Computed values

vapor-phase conversion of RhHF₅ and AlH₃ into RhH₂F₄ and AlH₂F by exchange of ligands
functional: CCSD(T)//ωB97X-D3(BJ)
remark: not checked against measurements; a large T1 diagnostic; a species has a lower, rearranged form; a species is a high-lying quartet, not what would really form
298 K reaction enthalpy: -291.9 kJ/mol

monoclinic O₂Zr (P2₁/c), As-on-O substitution, on the O site with 3 Zr neighbours at a mean 2.09 Å, net spin 0 μB at charge +7 and 1 μB at charge +6
functional: HSE06
remark: it has rearranged away from the named sites; one charge is never the lowest (negative U); an unsure charge correction; such energies were too low in their lab check
vertical optical emission energy, conduction band to defect, charge +7 before capture: 0.85 eV
vertical optical transition energy for electron ionization at q = +6: 5.11 eV

bare (0001) facet of β-phase Si₃N₄, band of the N-C stretch of CH2 bonded to C and N (mixed with the C-C stretch of CH3 bonded to C; the 3rd highest in wavenumber of 4 such; 2 modes per cell) at the reacting site after the step Hf(NEtMe)4 → Hf(NEtMe)3* + NEtMe*, 1.5 nm² cell
functional: rev-vdW-DF2
remark: the product may have lower forms
average interatomic distance in the bonds that stretch: 1.476 Å

amorphous indium gallium zinc oxide with an atomic ratio of In:Ga:Zn = 2:1:2, O atom (neighbours Ga at 1.79 Å (which has 3 O), Zn at 1.91 Å (4 O), In at 2.15 Å (5 O); 2.91 Å from the defect) at an O vacancy with one H 3.8 Å away (charge 0; as H on metal; the missing O was bonded to 2 In and 1 Zn; the metals nearest to the vacant site are Zn at 1.6 Å, Ga at 1.8 Å, Zn at 2.2 Å, Zn at 3.1 Å and In at 3.1 Å)
functional: HSE06 on r2SCAN geometries
remark: a learned potential made the glass; this form is never the stable one in HSE06
atomic s spin population ρ_s in the PAW sphere: 0.005 electrons
p contribution to the atom's net spin in its projector augmented-wave (PAW) sphere: 0.061 electrons